According to DFT (PBE), Li2TaOsO6 (space group R3) (-1.2% biaxial strain in the (0001) plane) has a density of states within about 0.2 eV of the Fermi level of 0.258 states/eV per atom, a spin polarisation near the Fermi level of 31.89 %, a largest spin moment on one atom of 1.827 μB, an energy relative to the unstrained cell of 2.435 meV/atom and a mean in-plane stress, positive in tension of -2.727 GPa. According to DFT (PBEsol), hafnia (HfO₂) (space group P2₁/c) (same cell size and shape as TiO₂) has a mean distance to the nearest neighbour of 1.972 Å and a mean distance from the Hf site to its 7 nearest neighbours of 2.048 Å. According to DFT (PBEsol), Zn₄Hg₄S₅Se₃ (space group Cm) (+1% strain applied along the [100] axis) has a theoretical band gap of 0.21 eV. According to MACE-MPA-0 (machine-learned potential), Al₄Te₂SeS (space group Pm) has a formation energy of -0.50 eV per atom.